| Compound | System | Method | Wiberg bond order from Ti to the ligand's carboxyl O | Wiberg bond order from Ti to hydroxide | Lowest Wiberg bond order from Ti to water | Highest Wiberg bond order from Ti to water |
|---|---|---|---|---|---|---|
| [Ti(C₂H₅NO₂)(OH)(H₂O)₄]²⁺(aq) | octahedral, doublet, ligand bound by 1 carboxyl O, protonated at amine N; ligand, in any protonation state: glycinate | ωB97M-V/SMD//B3LYP-D4 with no outer waters | 0.41 | 1.02 | 0.26 | 0.37 |